Calculated properties

beta-silicon nitride, Zr substitutional on Si (ZrSi), charge -1, spin 1/2, about Cs symmetry, nucleus: N with 3 Si at 1.73 to 1.76 Å, 3.16 Å from the atom with the most spin; HSE; ¹⁴N principal hyperfine coupling constant (smallest in magnitude) 22.2 MHz; ¹⁴N principal hyperfine coupling constant (middle by magnitude) 22.3 MHz; ¹⁴N hyperfine A-tensor eigenvalue with the largest absolute value 26.1 MHz; core-polarization contribution to the ¹⁴N isotropic hyperfine coupling constant -0.60 MHz